## TiSi2 (space group Fddd), 0.2 at.% excess Ti, with a the shortest axis and c the longest
RPBE + dilute-defect thermodynamics results
remark: the same calculation in r2SCAN missed its lab check on diffusion in compounds
effective activation energy of Si vacancy diffusion along the c axis at 300 °C (formation + migration): 2.23 eV
effective activation energy of Ti vacancy diffusion along the c axis at 300 °C (formation + migration): 7.41 eV
effective diffusion activation energy, interstitial Si, c direction, 300 °C, including formation and migration contributions: 3.40 eV
effective diffusion activation energy, interstitial Ti, c direction, 300 °C, including formation and migration contributions: 3.12 eV